CaPt₄Sc₃ [P4/mmm, No. 123] was studied in r2SCAN, where its mean Bader charge (Ca) equals 1.34 e, its mean Bader charge (Sc) equals 1.68 e and its mean Bader charge (Pt) equals -1.59 e.

Na₃PrS₆Tm₂ [C2/m, No. 12] was studied in r2SCAN shifted to the HSE06 gap (remark: 4f levels left out), where its onset of direct absorption at 1 per μm equals 3.91 eV, its computed onset above band gap equals 0.71 eV, its onset of direct absorption at 10 per μm equals 4.03 eV, its direct absorption at 589 nm equals 0.00 per μm and its efficiency of an ideal solar cell 0.5 μm thick by direct absorption equals 0.2 %.

Within r2SCAN, AsPS₂Zr₂ [Imm2, No. 44] is found to have a unscreened plasma energy of free electrons of 1.59 eV, a least unscreened plasma energy over polarisations of 0.76 eV, a lowest plasmon of 20.29 eV, a sunlight absorbed by an opaque piece of 58 %, a daylight through a 10 nm film of 25 % and a width of hyperbolic range of 0.28 eV.

MnNbTa₂ [P4/mmm, No. 123] was studied in r2SCAN, where its absorption of a small sphere in water (400 to 700 nm) equals 11 μm²/μm³ and its absorption of a small sphere in water (700 to 1350 nm) equals 4.3 μm²/μm³.